[r2SCAN+rVV10] W(110) (clean surface), HfCl4 adsorbed on a full inhibitor layer of benzoic acid (bound by PhCOOH → C7H5O2* + ½ H2; 2.0 per nm²), 1.48 nm² periodic slab model (remark: the inhibitors move aside, over an unknown barrier): nearest-neighbor distance from the molecule's Cl to surface W = 2.59 Å, shortest Hf–O distance between the molecule and an inhibitor (Hf in the molecule, O in the inhibitor) = 2.07 Å, Hf height of the precursor above the pristine layer's top heavy atom = 2.3 Å, adsorbate net charge from Bader analysis = -0.08 e
[transition-state theory on ωB97M-V//r2SCAN+rVV10] amorphous SiO2 with 4.1 OH/nm², reaction O-H* + HfCl4 → O-HfCl3* + HCl at a full inhibitor layer of phenol (bound by phenol + OH* → C6H5O* + H2O; 4.1 per nm²), less one molecule per cell,, 1.45 nm² slab cell, gas phase at 10 Pa (remark: not checked against measurements; one patch of a glass that a learned potential made; the slab has a lower form; with estimated vibrations): log10 of the net rate per site in s⁻¹ at 150 °C, ignoring competing reactions = -6.1, log10 of the net rate per site in s⁻¹ at 250 °C, ignoring competing reactions = -5.2, log10 of the net rate per site in s⁻¹ at 350 °C, ignoring competing reactions = -4.6
[r2SCAN+rVV10] Ru(0001) (clean surface), Co(CO)3(NO) adsorbed, 1.01 nm² periodic slab model: dipole moment change per cell upon adsorption (positive end outward = positive) = -0.22 e Å, work-function shift on adsorption = 0.36 eV, zero-point vibrational energy correction to E_ads = -0.06 eV, adsorption entropy from harmonic vibrational frequencies at 250 °C and 1 bar = -230 J/(mol K)
[transition-state theory on rev-vdW-DF2//r2SCAN+rVV10] clean (100) surface of TiN, reaction C12H28NSi* → CH3* + C11H25NSi* at a full inhibitor layer of (dimethylamino)dimethyl(octyl)silane (bound by SiMe2(nOct)(NMe2) → SiC12H28N* + ½ H2; 1.1 per nm²), 1.78 nm² periodic slab model (remark: r2SCAN+rVV10 missed its lab check on layers' densities and losses; a higher saddle may lie on the way; faster ways of decomposing weren't searched; the product can fall back, so it assumes a further step that takes 1 s; the products may lie far above their lowest places; the saddle may be that of another motion; with estimated vibrations): log10 of the net rate per site in s⁻¹ at 150 °C, ignoring competing reactions = -22.5, log10 of the net rate per site in s⁻¹ at 250 °C, ignoring competing reactions = -18.3, log10 of the net rate per site in s⁻¹ at 350 °C, ignoring competing reactions = -15.4, log10 of the net rate per site in s⁻¹ at 450 °C, ignoring competing reactions = -13.4
[r2SCAN+rVV10] Cu(100) + ½ ML Cl (4-fold hollow, c(2×2)), Mo(CO)6 adsorbed, 1.01 nm² periodic slab model: dipole moment change per cell upon adsorption (positive end outward = positive) = 0.01 e Å, work-function shift on adsorption = -0.02 eV, zero-point vibrational energy correction to E_ads = 0.01 eV, adsorption entropy from harmonic vibrational frequencies at 250 °C and 1 bar = -164 J/(mol K)
[optB88-vdW//r2SCAN+rVV10] amorphous HfO2 with 6.7 OH/nm², reaction O-H* + CoCp2 → O-Co(C5H5)* + CpH (CoCp2 = bis(cyclopentadienyl)cobalt), 1.19 nm² periodic slab model (remark: r2SCAN+rVV10 missed its lab check on barriers; a spin crossing wasn't calculated; one patch of a glass that a learned potential made): ETS − EIS, with the adsorbed state as initial state (IS) = 1.44 eV, TS energy relative to separated reactants = 0.28 eV
[optB88-vdW//r2SCAN+rVV10] β-Si3N4(0001) with 6.0 Cl and 6.0 NH per nm², reaction N-H* + RuO4 → N-RuO3(OH)*, 1.50 nm² cell (remark: r2SCAN+rVV10 missed its lab check on barriers): ETS − EIS, with the adsorbed state as initial state (IS) = 2.98 eV, TS energy relative to separated reactants = 2.66 eV
[transition-state theory on HSE06-D3(BJ)//r2SCAN+rVV10] wz-CoO(0001) with 5.7 bridging OH nm⁻², as a model of the native oxide on cobalt, reaction HfCl4 → HfCl3* + Cl* at a full inhibitor layer of butylphosphonic acid (bound by BuPO3H2 → PC4H10O3* + H*; 2.8 per nm²), 1.40 nm² slab cell, gas phase at 10 Pa (remark: not checked against measurements; a higher saddle may lie on the way; from a constrained structure, not a true saddle; with estimated vibrations): log10 of the rate constant from the adsorbed state in s⁻¹ at 250 °C = 7.4
[r2SCAN+rVV10] bare Mo(110), reaction Mo(MeCp)(CO)2(NO) → O* + C8H7MoNO2* (Mo(MeCp)(CO)2(NO) = dicarbonyl(methylcyclopentadienyl)(nitrosyl)molybdenum) at a full inhibitor layer of aniline (bound by aniline → C6H6N* + ½ H2; 2.6 per nm²), 1.54 nm² cell (remark: other bonds change too; the inhibitors move aside, over an unknown barrier): N–O distance between the reacting atoms in the transition state = 1.64 Å, N–Mo distance between the reacting atoms in the transition state = 1.98 Å, O–Mo distance between the reacting atoms in the transition state = 2.14 Å
[transition-state theory on optB88-vdW//r2SCAN+rVV10] amorphous Al2O3 with 7.2 F per nm², HfCl4 adsorbed on a full inhibitor layer of (dimethylamino)trimethylsilane (bound by SiMe3(NMe2) → SiMe3(NMe2)*; 0.9 per nm²), 1.11 nm² cell, gas at 10 Pa (remark: not checked against measurements; one patch of a glass that a learned potential made; the slab has a lower form; with estimated vibrations): base-10 logarithm of the equilibrium fractional coverage of the intact adsorbate at 250 °C, without reactions = -0.6
[transition-state theory on rev-vdW-DF2//r2SCAN+rVV10] amorphous MoO3, OH coverage 4.1 nm⁻² (native MoOx model), (1,3-cyclohexadiene)(p-cymene)ruthenium adsorbed, 1.46 nm² slab cell, gas phase at 10 Pa (remark: not checked against measurements; one patch of a glass that a learned potential made): base-10 logarithm of the equilibrium fractional coverage of the intact adsorbate at 250 °C, without reactions = -1.1
[transition-state theory on HSE06-D3(BJ)//r2SCAN+rVV10] hydroxylated rutile SnO2(110), with 4.7 terminal OH and 4.7 bridging OH per nm², reaction O-H* + HfCp(NMe2)3 → O-Hf(NMe2)3* + CpH (with further changes of bonds; HfCp(NMe2)3 = (cyclopentadienyl)tris(dimethylamido)hafnium), 1.29 nm² cell, gas at 10 Pa (remark: r2SCAN+rVV10 missed its lab check on sticking probabilities; a higher saddle may lie on the way; a lower path may exist; an electron probably moves on adsorption; other bonds change too; sensitive to the slab's thickness; with estimated vibrations): log10 of the net rate per site in s⁻¹ at 150 °C, ignoring competing reactions = -6.1, log10 of the net rate per site in s⁻¹ at 250 °C, ignoring competing reactions = -5.8, log10 of the net rate per site in s⁻¹ at 350 °C, ignoring competing reactions = -5.6, log10 of the net rate per site in s⁻¹ at 450 °C, ignoring competing reactions = -5.4
[optB88-vdW//r2SCAN+rVV10] bare CoSi2(111), ending in a Si-Co-Si trilayer, reaction [C4H9S]* + Hf(NMe2)4 → NMe2* + [C4H9S]Hf(NMe2)3 (Hf(NMe2)4 = tetrakis(dimethylamido)hafnium) at a full inhibitor layer of butanethiol (bound by BuSH → C4H9S* + H*; 3.6 per nm²), 1.10 nm² cell (remark: not checked against measurements): E(separated products) − E(separated reactants) = 0.52 eV
[r2SCAN+rVV10] Si(100)-(2×1) surface with one OH and one H per dimer and all OH groups aligned on one side of the row, RuO4 adsorbed, 1.18 nm² periodic slab model (remark: not checked against measurements; a lower, reacted state exists; an electron probably moves on adsorption): adsorption energy of the intact molecule, negative when bound = -0.88 eV